Q: What does DFT-PBEsol give for a (001) slab of monoclinic IrBi2 [C2/m] (11.7 Å thick film)?
A: The γ_surf is 0.6 J m-2.

Q: What does DFT-PBEsol give for a neutral vacant N site (VN) (site 3 of 3) in rhombohedral In3Al2N5 [R-3m] (40-atom supercell, elemental reference states)?
A: The defect formation energy is 2.5 eV.

Q: What does DFT-PBEsol give for a (001) slab of orthorhombic TiCoP [Pnma] (13.5 Å thick film)?
A: The DOS within ~0.2 eV of EF is 0.690 states/eV per atom.

Q: What does DFT-r2SCAN give for tetragonal VW7 [P4/mmm]?
A: The a-axis length is 4.452 angstrom and the unit-cell parameter c is 6.284 angstrom.

Q: What does DFT-PBEsol give for substitutional Cr on the Pt site (CrPt) in rhombohedral Sn3PtS7Te [R3m] (1 of 4 replaced)?
A: The total spin moment per cell is 2.022 Bohr magnetons and the maximum local spin moment is 2.473 Bohr magnetons.

Task: estimate the DFT-HSE06 result for a (010) slab of orthorhombic SrZn2Al5 [Immm] (7.3 Å thick film) (remark: doubtful: it includes the strain energy of another functional's geometry).
Answer: γ_surf 0.9 J m-2

Q: What does DFT-PBEsol give for a (11-20) slab of rhombohedral HfTi3C2N2 [R3m] (7.7 Å thick film)?
A: The work function is 3.5 eV.

Task: estimate the HLE17 result for an atomically thin sheet of triclinic SiAsS [P-1] (layer count 1).
Answer: EA 4.6 eV

Q: What does SOGGA give for a neutral interstitial O atom (O(i)) in tetragonal ScHf2Pt9 [P4/mmm] (24-atom supercell, elemental reference states) (remark: doubtful: it includes the strain energy of another functional's geometry)?
A: The defect formation energy is 0.9 eV.

Task: estimate the PET-OMat-S (machine-learned potential) result for tetragonal Fe4PtPd2Ni3 [P4mm].
Answer: polycrystalline shear modulus in the Voigt-Reuss-Hill approximation 74.15 GPa, E_Hill 195.4 GPa, elastic stiffness coefficient c11 313.2 GPa, elastic stiffness coefficient c12 76.20 GPa, elastic stiffness coefficient c13 147.3 GPa and elastic stiffness coefficient c33 241.8 GPa

Q: What does MACE-MPA-0 (machine-learned potential) give for orthorhombic V2Co3Pt [Cmmm]?
A: The V/N is 12 A^3/atom.

Q: What does DFT-PBEsol give for a (101) slab of alpha-NaAlH4 (9.0 Å thick film)?
A: The ionization potential is 5.4 eV.

Q: What does DFT-PBEsol give for a (001) slab of tetragonal V4AgS8 [I-4m2] (4.8 Å thick film)?
A: The work function is 5.3 eV.

Task: estimate the r2SCAN+rVV10 result for a (110) slab of tetragonal RhNi4 [I4/m] (11.9 Å thick film).
Answer: DOS within ~0.2 eV of EF 1.121 states/eV per atom, DOS spin polarization near EF -74.03 % and maximum local spin moment 1.041 Bohr magnetons

Task: estimate the HSE06+D3(BJ) result for a sheet of CuS2C2O6F6 [P-1] (2 layers) (remark: doubtful).
Answer: electron effective mass 4.91 mₑ

Q: What does DFT-PBEsol give for substitutional Ga on the Al site (GaAl) (site 3 of 4) in trigonal NbMoCoAl9 [P312] (1 of 27 replaced)?
A: The DOS within ~0.4 eV of EF is 0.666 states/eV per atom.